{"compound": "InScN2", "space_group": "P3m1", "method": "PET-OMAD-S (machine-learned potential)", "lowest optical-branch frequency at the BZ center (negative for an imaginary mode) [cm-1]": 115.3}